Calculated properties

At the DFT-PBE level, Ni2TiBaSb2 (No. 160) (-2% [0001] uniaxial strain) shows an electronic density of states near the Fermi level (within about 0.2 eV) of 0.357 states/eV per atom.